First-principles data

Calculations on one impact of a neutral 25 eV N atom on reconstructed bare β-Si₃N₄(0001) (incident at 90° to the surface plane, undeflected path 1.78 Å from N and 0.46 Å from Si, respectively 0.8 and 1.9 Å beneath the highest host atom, depth positive below that atom, target temperature 0 K) with r2SCAN molecular dynamics (remark: one trajectory, not a mean) yield an instantaneous penetration depth of the projectile at 0.5 fs of -1.71 Å, an instantaneous penetration depth of the projectile at 3.9 fs of -1.08 Å, an instantaneous penetration depth of the projectile at 7.3 fs of -0.45 Å, an instantaneous penetration depth of the projectile at 10.7 fs of 0.17 Å, an instantaneous penetration depth of the projectile at 14.8 fs of 0.82 Å and an instantaneous penetration depth of the projectile at 15.3 fs of 0.87 Å.

With r2SCAN molecular dynamics, we obtain for one impact of a neutral 25 eV Kr atom on O/Mo(110) (2×1), θ = 0.5 ML, threefold-hollow adsorption (θi = 0°, aimed at a spot 0.1 Å from the highest-lying Mo atom, trajectory line 1.77 Å from O lying 1.1 Å above the top and 1.78 Å from O lying 1.1 Å above the top, T = 0 K, depth counted down from the host's highest atom, negative above it) (remark: one trajectory, not a mean) an instantaneous penetration depth of the projectile at 63.2 fs of -1.62 Å, an instantaneous penetration depth of the projectile at 87.2 fs of -1.96 Å, an instantaneous penetration depth of the projectile at 111.2 fs of -2.39 Å, an instantaneous penetration depth of the projectile at 135.2 fs of -2.86 Å, an instantaneous penetration depth of the projectile at 183.2 fs of -3.90 Å and an instantaneous penetration depth of the projectile at 207.2 fs of -4.43 Å.